At the r2SCAN+rVV10 level, the reaction GeH3CH3(g) → GeH2CH3* + H* (dissociative adsorption) at two bonded surface atoms (bare Si and bare Si) on otherwise H-passivated Si(110) surface (1.25 nm² slab cell) (remark: this method missed its lab check on barriers) shows an Ea (relative to the adsorbed state) of 0.42 eV, a transition-state energy relative to the separated reactants of -0.15 eV, a reverse activation energy of 2.32 eV and an Ea,overall (largest energy increase from any state to a later one) of 0.42 eV.
According to rev-vdW-DF2//r2SCAN+rVV10, the reaction O-TaCl4* + Si2H6 → O-TaHCl3* + SiH2(SiH3)Cl (ligand swap with a co-reactant; following O-H* + TaCl5 → O-TaCl4* + HCl; the grafted Ta is bonded to one O and one OH of the surface) on OH-terminated α-cristobalite SiO2(101), 4.9 single SiOH/nm² (1.63 nm² slab cell) (remark: not checked against measurements) has an Ea (relative to the adsorbed state) of 1.05 eV, a transition-state energy relative to the separated reactants of 0.60 eV, a reverse activation energy from the adsorbed products of 0.35 eV and an Ea,overall incl. desorption (largest energy increase from any state to a later one) of 1.08 eV.